First-principles data

Co2Ni2GeSi3 (space group Pm) was studied in DFT-LDA, where its electronic DOS in a window of about ±0.4 eV centered on the Fermi energy equals 0.351 states/eV per atom.
Within DFT-LDA, ordered PtS0.5Se0.5Te (space group #156) is found to have an electronic DOS in a window of about ±0.4 eV centered on the Fermi energy of 0.323 states/eV per atom.
VTiGe2Si2 (space group #22) (periodic 1/1 multilayer) was studied in r2SCAN meta-GGA, where its electronic DOS in a window of about ±0.4 eV centered on the Fermi energy equals 0.357 states/eV per atom.
Within r2SCAN meta-GGA, tantalum diarsenide (space group #139) is found to have an electronic DOS in a window of about ±0.4 eV centered on the Fermi energy of 0.439 states/eV per atom.
Al4NiRhRu2 (space group #25) was studied in SCAN, where its electronic DOS in a window of about ±0.4 eV centered on the Fermi energy equals 0.255 states/eV per atom.
Within DFT (PBE), PbAuO2 (space group #194) is found to have an electronic DOS in a window of about ±0.4 eV centered on the Fermi energy of 0.360 states/eV per atom.
Within r2SCAN meta-GGA, Sn2NiFeTi2 (space group #115) (periodic 1/1 multilayer) is found to have an electronic DOS in a window of about ±0.4 eV centered on the Fermi energy of 0.483 states/eV per atom, a spin polarisation of the electronic states near the Fermi level of -19.21 % and a largest atomic spin magnetic moment of 2.174 μ_B.
PdPtSe4 (space group #10) was studied in rVV10, where its electronic DOS in a window of about ±0.4 eV centered on the Fermi energy equals 0.345 states/eV per atom.
Within DFT (PBEsol), RhPd (space group #164) (periodic 3/3 multilayer) is found to have an electronic DOS in a window of about ±0.4 eV centered on the Fermi energy of 1.493 states/eV per atom, an intraband plasma frequency ωp (isotropic average) of 6.926 eV, a ħω_p,ab of 7.359 eV, a bare c-axis plasma frequency ωp,c of 5.966 eV, a (ρλ)_avg over directions of 5.026 10⁻¹⁶ Ω m² and a ρ0λ within the basal plane of 4.340 10⁻¹⁶ Ω m².
L10 PdNi (space group #123) (periodic 1/1 multilayer) was studied in r2SCAN meta-GGA, where its electronic DOS in a window of about ±0.4 eV centered on the Fermi energy equals 1.153 states/eV per atom, its spin polarisation of the electronic states near the Fermi level equals -73.44 % and its largest atomic spin magnetic moment equals 0.961 μ_B.
Within r2SCAN meta-GGA, AgCuNiSn (space group Pm) is found to have an electronic DOS in a window of about ±0.4 eV centered on the Fermi energy of 0.413 states/eV per atom.
Within DFT (PBE), PtPdGeSi (space group #6) (periodic 2/2 multilayer) is found to have an electronic DOS in a window of about ±0.4 eV centered on the Fermi energy of 0.269 states/eV per atom.
Co4Ru (space group #12) was studied in DFT (PBEsol), where its electronic DOS in a window of about ±0.4 eV centered on the Fermi energy equals 1.468 states/eV per atom, its spin polarisation of the electronic states near the Fermi level equals -19.98 % and its largest atomic spin magnetic moment equals 1.433 μ_B.
cubic perovskite TaSrO3 was studied in DFT (PBEsol) (remark: doubtful), where its electronic DOS in a window of about ±0.4 eV centered on the Fermi energy equals 0.222 states/eV per atom.
AlTi2Sb (space group #47) was studied in DFT (PBEsol), where its electronic DOS in a window of about ±0.4 eV centered on the Fermi energy equals 0.801 states/eV per atom.
Within DFT (PBE), ordered Ba0.5Sr0.5PtAs0.5P0.5 (space group #156) (periodic 1/1 multilayer) is found to have an electronic DOS in a window of about ±0.4 eV centered on the Fermi energy of 0.510 states/eV per atom.
Within DFT (PBEsol), V4Ga2PN (space group P-6m2) (2 + 2 superlattice) is found to have an electronic DOS in a window of about ±0.4 eV centered on the Fermi energy of 0.825 states/eV per atom.
PtLaGe (space group #109) was studied in r2SCAN+rVV10, where its electronic DOS in a window of about ±0.4 eV centered on the Fermi energy equals 0.595 states/eV per atom.
CoNi3Al4Si4 (space group Cm) (2 + 2 superlattice) was studied in DFT-LDA, where its electronic DOS in a window of about ±0.4 eV centered on the Fermi energy equals 0.374 states/eV per atom.
Within DFT (PBE), NiMnSeTe (space group #156) is found to have an electronic DOS in a window of about ±0.4 eV centered on the Fermi energy of 0.547 states/eV per atom, a spin polarisation of the electronic states near the Fermi level of 18.82 % and a largest atomic spin magnetic moment of 3.704 μ_B.
Within DFT (PBEsol), Ru2SiP (space group #26) is found to have an electronic DOS in a window of about ±0.4 eV centered on the Fermi energy of 0.409 states/eV per atom.
Within DFT (PBEsol), Sc2PBi (space group R-3m) is found to have an electronic DOS in a window of about ±0.4 eV centered on the Fermi energy of 0.520 states/eV per atom.
TaWS4 (space group P-6m2) was studied in DFT-LDA, where its electronic DOS in a window of about ±0.4 eV centered on the Fermi energy equals 0.333 states/eV per atom.
Within DFT (PBE), Sb3AlAs4 (space group #25) is found to have an electronic DOS in a window of about ±0.4 eV centered on the Fermi energy of 0.262 states/eV per atom.
Within PBE+D3(BJ), Sn2CuAu3Sb2 (space group #10) (periodic 1/1 multilayer) is found to have an electronic DOS in a window of about ±0.4 eV centered on the Fermi energy of 0.394 states/eV per atom.
PdPtTe4 (space group #10) was studied in rSCAN, where its electronic DOS in a window of about ±0.4 eV centered on the Fermi energy equals 0.403 states/eV per atom.
Within rev-vdW-DF2, ThSiTe (space group #139) is found to have an electronic DOS in a window of about ±0.4 eV centered on the Fermi energy of 0.284 states/eV per atom.
CoNi6Mn (space group #38) was studied in DFT (PBEsol), where its electronic DOS in a window of about ±0.4 eV centered on the Fermi energy equals 1.349 states/eV per atom, its spin polarisation of the electronic states near the Fermi level equals -36.88 % and its largest atomic spin magnetic moment equals 2.958 μ_B.
Sn5PbLa2 (space group #47) was studied in r2SCAN meta-GGA (remark: doubtful), where its electronic DOS in a window of about ±0.4 eV centered on the Fermi energy equals 0.518 states/eV per atom.
Within MS2, SnPdNiAu (space group #156) is found to have an electronic DOS in a window of about ±0.4 eV centered on the Fermi energy of 0.495 states/eV per atom.
Within SCAN, Ag2AlTa (space group #49) (periodic 2/2 multilayer) is found to have an electronic DOS in a window of about ±0.4 eV centered on the Fermi energy of 0.475 states/eV per atom.
PtNi6CuFe2Y2 (space group #187) (periodic 1/1 multilayer) was studied in r2SCAN meta-GGA, where its electronic DOS in a window of about ±0.4 eV centered on the Fermi energy equals 0.714 states/eV per atom, its spin polarisation of the electronic states near the Fermi level equals -48.98 % and its largest atomic spin magnetic moment equals 3.019 μ_B.